[r²SCAN] orthorhombic Mg8In3Bi2 (Cmmm): interband part of Im ε(ω) at a photon energy of 0.5 eV = 27, interband part of Im ε(ω) at a photon energy of 0.75 eV = 21, interband part of Im ε(ω) at a photon energy of 1 eV = 26, interband part of Im ε(ω) at a photon energy of 1.25 eV = 28, interband part of Im ε(ω) at a photon energy of 1.5 eV = 35, interband part of Im ε(ω) at a photon energy of 2 eV = 29
[r²SCAN] rhombohedral Ca4In2Al (R-3m): interband part of Im ε(ω) at a photon energy of 0.5 eV = 56, interband part of Im ε(ω) at a photon energy of 0.75 eV = 32, interband part of Im ε(ω) at a photon energy of 1 eV = 30, interband part of Im ε(ω) at a photon energy of 1.25 eV = 34, interband part of Im ε(ω) at a photon energy of 1.5 eV = 22, interband part of Im ε(ω) at a photon energy of 2 eV = 16
[r²SCAN] hexagonal TaWGe (P-62m): interband part of Im ε(ω) at a photon energy of 0.5 eV = 52, interband part of Im ε(ω) at a photon energy of 0.75 eV = 31, interband part of Im ε(ω) at a photon energy of 1 eV = 24, interband part of Im ε(ω) at a photon energy of 1.25 eV = 24, interband part of Im ε(ω) at a photon energy of 1.5 eV = 27, interband part of Im ε(ω) at a photon energy of 2 eV = 30
[r²SCAN] rhombohedral Sc8C3S4F (R-3m): interband part of Im ε(ω) at a photon energy of 0.5 eV = 22, interband part of Im ε(ω) at a photon energy of 0.75 eV = 11, interband part of Im ε(ω) at a photon energy of 1 eV = 6.5, interband part of Im ε(ω) at a photon energy of 1.25 eV = 5.6, interband part of Im ε(ω) at a photon energy of 1.5 eV = 4.4, interband part of Im ε(ω) at a photon energy of 2 eV = 3.9
[r²SCAN] cubic LuNi4Sn (F-43m): interband part of Im ε(ω) at a photon energy of 3 eV = 13, interband part of Im ε(ω) at a photon energy of 5 eV = 10
[r²SCAN] tetragonal ScIn (P4/mmm): interband part of Im ε(ω) at a photon energy of 3 eV = 14, interband part of Im ε(ω) at a photon energy of 5 eV = 11
[r²SCAN] orthorhombic Sc3AlB4 (Pmmm): interband part of Im ε(ω) at a photon energy of 3 eV = 12, interband part of Im ε(ω) at a photon energy of 5 eV = 8.8
[r²SCAN] tetragonal La3Pt2B2N3 (I4/mmm): interband part of Im ε(ω) at a photon energy of 0.5 eV = 20, interband part of Im ε(ω) at a photon energy of 0.75 eV = 22, interband part of Im ε(ω) at a photon energy of 1 eV = 15, interband part of Im ε(ω) at a photon energy of 1.25 eV = 8.3, interband part of Im ε(ω) at a photon energy of 1.5 eV = 5.8, interband part of Im ε(ω) at a photon energy of 2 eV = 5.1
[r²SCAN] monoclinic NbAl (P21/m): interband part of Im ε(ω) at a photon energy of 0.5 eV = 40, interband part of Im ε(ω) at a photon energy of 0.75 eV = 34, interband part of Im ε(ω) at a photon energy of 1 eV = 30, interband part of Im ε(ω) at a photon energy of 1.25 eV = 28, interband part of Im ε(ω) at a photon energy of 1.5 eV = 26, interband part of Im ε(ω) at a photon energy of 2 eV = 23
[r²SCAN] trigonal CoNiCu (P3m1): interband part of Im ε(ω) at a photon energy of 0.5 eV = 115, interband part of Im ε(ω) at a photon energy of 0.75 eV = 83, interband part of Im ε(ω) at a photon energy of 1 eV = 56, interband part of Im ε(ω) at a photon energy of 1.25 eV = 39, interband part of Im ε(ω) at a photon energy of 1.5 eV = 34, interband part of Im ε(ω) at a photon energy of 2 eV = 22
[r²SCAN] hexagonal Y3Mg3PtCuAu (P-6): interband part of Im ε(ω) at a photon energy of 3 eV = 8.1, interband part of Im ε(ω) at a photon energy of 5 eV = 6.2
[r²SCAN] cubic LaYMg2 (Fm-3m): interband part of Im ε(ω) at a photon energy of 0.5 eV = 54, interband part of Im ε(ω) at a photon energy of 0.75 eV = 26, interband part of Im ε(ω) at a photon energy of 1 eV = 23, interband part of Im ε(ω) at a photon energy of 1.25 eV = 23, interband part of Im ε(ω) at a photon energy of 1.5 eV = 24, interband part of Im ε(ω) at a photon energy of 2 eV = 17
[r²SCAN] orthorhombic Sr5CaMg6 (Immm): interband part of Im ε(ω) at a photon energy of 0.5 eV = 47, interband part of Im ε(ω) at a photon energy of 0.75 eV = 17, interband part of Im ε(ω) at a photon energy of 1 eV = 12, interband part of Im ε(ω) at a photon energy of 1.25 eV = 8.5, interband part of Im ε(ω) at a photon energy of 1.5 eV = 8.3, interband part of Im ε(ω) at a photon energy of 2 eV = 12
[r²SCAN] cubic VFe2Co (F-43m): interband part of Im ε(ω) at a photon energy of 3 eV = 29, interband part of Im ε(ω) at a photon energy of 5 eV = 7.1
[r²SCAN] hexagonal CaLaNi4Ge2 (P-6m2): interband part of Im ε(ω) at a photon energy of 0.5 eV = 32, interband part of Im ε(ω) at a photon energy of 0.75 eV = 27, interband part of Im ε(ω) at a photon energy of 1 eV = 20, interband part of Im ε(ω) at a photon energy of 1.25 eV = 16, interband part of Im ε(ω) at a photon energy of 1.5 eV = 13, interband part of Im ε(ω) at a photon energy of 2 eV = 10
[r²SCAN] tetragonal Lu5Ga3O (I4/mcm): interband part of Im ε(ω) at a photon energy of 0.5 eV = 17, interband part of Im ε(ω) at a photon energy of 0.75 eV = 35, interband part of Im ε(ω) at a photon energy of 1 eV = 44, interband part of Im ε(ω) at a photon energy of 1.25 eV = 42, interband part of Im ε(ω) at a photon energy of 1.5 eV = 36, interband part of Im ε(ω) at a photon energy of 2 eV = 17
[r²SCAN] trigonal La4Pt2Au3 (P-3m1): interband part of Im ε(ω) at a photon energy of 3 eV = 8.8, interband part of Im ε(ω) at a photon energy of 5 eV = 9.0
[r²SCAN] tetragonal MgNi5Al4 (P4/mmm): interband part of Im ε(ω) at a photon energy of 0.5 eV = 47, interband part of Im ε(ω) at a photon energy of 0.75 eV = 17, interband part of Im ε(ω) at a photon energy of 1 eV = 9.2, interband part of Im ε(ω) at a photon energy of 1.25 eV = 8.1, interband part of Im ε(ω) at a photon energy of 1.5 eV = 7.4, interband part of Im ε(ω) at a photon energy of 2 eV = 7.8
[r²SCAN] Sc4Ni2Rh (R-3m): interband part of Im ε(ω) at a photon energy of 0.5 eV = 62, interband part of Im ε(ω) at a photon energy of 0.75 eV = 48, interband part of Im ε(ω) at a photon energy of 1 eV = 35, interband part of Im ε(ω) at a photon energy of 1.25 eV = 23, interband part of Im ε(ω) at a photon energy of 1.5 eV = 18, interband part of Im ε(ω) at a photon energy of 2 eV = 12
[r²SCAN+rVV10] BiSc4Te3 (I4/mmm): interband part of Im ε(ω) at a photon energy of 3 eV = 8.5, interband part of Im ε(ω) at a photon energy of 5 eV = 8.5
[r²SCAN] orthorhombic Fe6NiIr (Cmmm): interband part of Im ε(ω) at a photon energy of 3 eV = 16, interband part of Im ε(ω) at a photon energy of 5 eV = 6.5
[r²SCAN] tetragonal CrPt2Zn (I4/mmm): interband part of Im ε(ω) at a photon energy of 3 eV = 15, interband part of Im ε(ω) at a photon energy of 5 eV = 6.8
[r²SCAN] orthorhombic Y5MgPd6 (Immm): interband part of Im ε(ω) at a photon energy of 3 eV = 5.8, interband part of Im ε(ω) at a photon energy of 5 eV = 8.0
[r²SCAN] orthorhombic SrAu3 (Pmmm): interband part of Im ε(ω) at a photon energy of 3 eV = 5.3, interband part of Im ε(ω) at a photon energy of 5 eV = 4.2
[r²SCAN] cubic Nb6MnGa (Pm-3): interband part of Im ε(ω) at a photon energy of 3 eV = 17, interband part of Im ε(ω) at a photon energy of 5 eV = 11
[r²SCAN] monoclinic CaRh2Sb2 (C2/m): interband part of Im ε(ω) at a photon energy of 3 eV = 10, interband part of Im ε(ω) at a photon energy of 5 eV = 6.7
[r²SCAN] YAgAl4Ge2 (R-3m): interband part of Im ε(ω) at a photon energy of 3 eV = 18, interband part of Im ε(ω) at a photon energy of 5 eV = 7.9
[r²SCAN] monoclinic Au4GaSn (C2/m): interband part of Im ε(ω) at a photon energy of 0.5 eV = 63, interband part of Im ε(ω) at a photon energy of 0.75 eV = 49, interband part of Im ε(ω) at a photon energy of 1 eV = 28, interband part of Im ε(ω) at a photon energy of 1.25 eV = 19, interband part of Im ε(ω) at a photon energy of 1.5 eV = 16, interband part of Im ε(ω) at a photon energy of 2 eV = 15
[r²SCAN] La2Pt4GeSi3 (P-4m2): interband part of Im ε(ω) at a photon energy of 3 eV = 9.8, interband part of Im ε(ω) at a photon energy of 5 eV = 8.5
[r²SCAN] trigonal Pt2Zn2Ga (P-3m1): interband part of Im ε(ω) at a photon energy of 3 eV = 8.9, interband part of Im ε(ω) at a photon energy of 5 eV = 6.5
[r²SCAN] CaPd5 (P6/mmm): interband part of Im ε(ω) at a photon energy of 3 eV = 9.7, interband part of Im ε(ω) at a photon energy of 5 eV = 4.7
[r²SCAN] tetragonal BaPdPtGa2 (I-4m2): interband part of Im ε(ω) at a photon energy of 0.5 eV = 67, interband part of Im ε(ω) at a photon energy of 0.75 eV = 39, interband part of Im ε(ω) at a photon energy of 1 eV = 24, interband part of Im ε(ω) at a photon energy of 1.25 eV = 19, interband part of Im ε(ω) at a photon energy of 1.5 eV = 21, interband part of Im ε(ω) at a photon energy of 2 eV = 8.7